{"formula": "zinc blende gallium monoarsenide", "case": "B_Ga-V_As complex, charge 0, spin 1/2, about Cs symmetry, nucleus: As with 4 Ga at 2.45 to 2.46 Å, 5.87 Å from the atom with the most spin, mean of 2 alike", "xc": "HSE06 hybrid DFT", "remark": "this charge is never the stable one; the isotropic part lacks core polarization; in a test radical the isotropic part was over 25% off the all-electron value", "principal HFCC A(⁷⁵As), smallest in magnitude [MHz]": 74.3, "⁷⁵As principal hyperfine coupling constant of intermediate magnitude [MHz]": 75.5, "largest-magnitude principal value of the ⁷⁵As hyperfine tensor [MHz]": 92.8}